LAK on r²SCAN geometries gives a metal with a share of the trapped electrons at an O vacancy (charge 0) in non-crystalline InGaZnO4 formed by cooling at 3 kelvin per picosecond (remark: such values missed their lab check, which had only other elements; a learned potential made the glass; some sites may ionize in a larger cell; some sites include a lasting rearrangement of the glass) a size of the quadrupole coupling C_Q of ¹¹⁵In (mean over the 9 sites where it's bonded to 5 O) of 221 MHz.

r²SCAN gives the metal atom (of those within 4 Å) whose 1s level changes most at interstitial H (charge +1) in amorphous In-Ga-Zn oxide (In:Ga:Zn = 4:1:1) (remark: such values missed their lab check, which had only other elements; a learned potential made the glass; some sites aren't minima in HSE06; some sites include a lasting rearrangement of the glass) a size of the quadrupole coupling C_Q of ¹¹⁵In (mean over 22 sites where that is In) of 213 MHz, a size of the quadrupole coupling C_Q of ¹¹⁵In (lowest of 22 sites where that is In) of 79 MHz, a size of the quadrupole coupling C_Q of ¹¹⁵In (highest of 22 sites where that is In) of 349 MHz, a scatter (1σ) of the size of the quadrupole coupling C_Q of ¹¹⁵In (over 22 sites where that is In) of 72 MHz, a size of the quadrupole coupling C_Q of ¹¹⁵In (mean over the 10 sites where it's bonded to 5 O) of 247 MHz and a size of the quadrupole coupling C_Q of ¹¹⁵In (mean over the 12 sites where it's bonded to 6 O) of 185 MHz.

r²SCAN predicts that a metal with a share of the trapped electrons at interstitial H (charge -1; with two electrons trapped on metals) in In-Ga-Zn oxide (amorphous, 1:1:4 metal atomic ratio) (remark: such values missed their lab check, which had only other elements; a learned potential made the glass; some sites may ionize in a larger cell; some sites aren't minima in HSE06; some sites include a lasting rearrangement of the glass; most sites are probably less stable than at charge +1) has a size of the quadrupole coupling C_Q of ¹¹⁵In (mean over the 3 sites where it's bonded to 5 O) of 268 MHz.

HSE06 on r²SCAN geometries predicts that the nearest metal to an H on metal at an O vacancy holding two H (charge 0) in amorphous In2O3 (remark: such values missed their lab check, which had only other elements; a learned potential made the glass; some sites aren't minima in HSE06; some sites include a lasting rearrangement of the glass) has a size of the quadrupole coupling C_Q of ¹¹⁵In (mean over 14 sites where that is In) of 271 MHz, a size of the quadrupole coupling C_Q of ¹¹⁵In (lowest of 14 sites where that is In) of 146 MHz, a size of the quadrupole coupling C_Q of ¹¹⁵In (highest of 14 sites where that is In) of 489 MHz, a scatter (1σ) of the size of the quadrupole coupling C_Q of ¹¹⁵In (over 14 sites where that is In) of 88 MHz, a size of the quadrupole coupling C_Q of ¹¹⁵In (mean over the 4 sites where it's bonded to 4 O and 1 H) of 291 MHz and a size of the quadrupole coupling C_Q of ¹¹⁵In (mean over the 6 sites where it's bonded to 5 O and 1 H) of 278 MHz.

LAK on r²SCAN geometries predicts that the nearest metal to an H on metal at interstitial H (charge -1) in In-Ga-Zn oxide (amorphous, 5:1:6 metal atomic ratio) (remark: such values missed their lab check, which had only other elements; a learned potential made the glass; some sites include a lasting rearrangement of the glass; most sites probably have a lower form) has a size of the quadrupole coupling C_Q of ¹¹⁵In (mean over 9 sites where that is In) of 205 MHz, a size of the quadrupole coupling C_Q of ¹¹⁵In (lowest of 9 sites where that is In) of 165 MHz, a size of the quadrupole coupling C_Q of ¹¹⁵In (highest of 9 sites where that is In) of 252 MHz and a scatter (1σ) of the size of the quadrupole coupling C_Q of ¹¹⁵In (over 9 sites where that is In) of 31 MHz.

HSE06 on r²SCAN geometries predicts that the nearest metal to an H on metal at an O vacancy holding one H (charge +1) in In-Ga-Zn oxide (amorphous, 2:1:3 metal atomic ratio) (remark: such values missed their lab check, which had only other elements; a learned potential made the glass; some sites include a lasting rearrangement of the glass) has a size of the quadrupole coupling C_Q of ¹¹⁵In (mean over 7 sites where that is In) of 232 MHz, a size of the quadrupole coupling C_Q of ¹¹⁵In (lowest of 7 sites where that is In) of 107 MHz, a size of the quadrupole coupling C_Q of ¹¹⁵In (highest of 7 sites where that is In) of 434 MHz, a scatter (1σ) of the size of the quadrupole coupling C_Q of ¹¹⁵In (over 7 sites where that is In) of 105 MHz, a size of the quadrupole coupling C_Q of ¹¹⁵In (mean over the 4 sites where it's bonded to 4 O and 1 H) of 295 MHz and a size of the quadrupole coupling C_Q of ¹¹⁵In (mean over the 3 sites where it's bonded to 5 O and 1 H) of 148 MHz.

HSE06 on r²SCAN geometries gives a metal with a share of the trapped electrons at an O vacancy (charge 0) in In-Ga-Zn oxide (amorphous, 2:3:1 metal atomic ratio) (remark: such values missed their lab check, which had only other elements; a learned potential made the glass; some sites may ionize in a larger cell; some sites include a lasting rearrangement of the glass) a size of the quadrupole coupling C_Q of ¹¹⁵In (mean over 26 sites where that is In) of 264 MHz, a size of the quadrupole coupling C_Q of ¹¹⁵In (lowest of 26 sites where that is In) of 100 MHz, a size of the quadrupole coupling C_Q of ¹¹⁵In (highest of 26 sites where that is In) of 444 MHz, a scatter (1σ) of the size of the quadrupole coupling C_Q of ¹¹⁵In (over 26 sites where that is In) of 87 MHz, a size of the quadrupole coupling C_Q of ¹¹⁵In (mean over the 8 sites where it's bonded to 3 O) of 318 MHz and a size of the quadrupole coupling C_Q of ¹¹⁵In (mean over the 13 sites where it's bonded to 4 O) of 247 MHz.